First-principles data

Crystal & Space group & Method & Specific surface energy [J/m^2] \\
\hline
Os$_4$PbSb$_{12}$ (100) surface & Im$\bar{3}$, #204 & r²SCAN & 0.8 \\
Zn$_{15}$Sn(CN$_2$)$_{16}$ (001) surface & C2, #5 & r²SCAN & 0.6 \\